First-principles data

face-centered cubic magnesium by LDA -> elastic constant C44 25.75 GPa, Poisson's ratio (Hill average) 0.325, longitudinal speed of sound in a polycrystal 5.711 km/s, transverse speed of sound in a polycrystal 2.907 km/s, elastic Debye temperature 347.1 K [measured: Mg (P63/mmc): longitudinal speed of sound = 5.77 km/s (drawn, annealed), transverse speed of sound = 3132 m/s (polycrystal, 298 K, as-extruded, textured, shear polarised along extrusion direction, ultrasonic pulse); Mg (hcp, P63/mmc): Poisson's ratio = 0.29 (polycrystal), Debye temperature = 400 K]
Cu12Sn3Sb (Pmm2), -0.75% biaxial strain in the (001) plane by PET-OMat-S (machine-learned potential) -> volume 14.5 Å³ per atom
Cs2InScBr6 (cesium indium scandium bromide) (Fm-3m, No. 225) by r2SCAN -> Poisson's ratio (Hill average) 0.335
Sr3Ni2O6 (strontium nickel oxide) (R-3c, No. 167) by PBE+U -> largest spin moment on one atom 1.770 μB
CdZnSeTe (R3m) by HSE06@PBE -> theoretical smallest direct gap 1.378 eV
GdMn8Fe4 (I4/mmm) by PBE+U -> theoretical gap between filled and empty bands at the mesh's k-points, which can be wider than the band gap (0 if under 0.1 eV) 0.00 eV
Co-Pb compound CoPb (Pm-3m, No. 221) by PBEsol -> bulk modulus 104 GPa
ordered Hf0.25Zr0.75S2 (I-42m, No. 121) by PBEsol -> theoretical smallest direct gap 0.971 eV
Bi1 Sb1 Se2 Te1, isolated sheet by PBE (remark: doubtful) -> electron affinity 4.16 eV
BeEr3CrS7 (beryllium erbium chromium sulfide) (P6_3, No. 173) by PBE -> lattice constant a 9.494 Å, lattice constant c 6.003 Å
Ni-Ag-In compound Ni3Ag3In2 (Pm, No. 6) by AM05 (remark: doubtful: it includes the strain energy of another functional's geometry) -> energy of formation 0.03 eV per atom
Mn-Fe-Ni compound MnFeNi6 (Fm-3m, No. 225) by PBEsol -> volume 10.7 Å³ per atom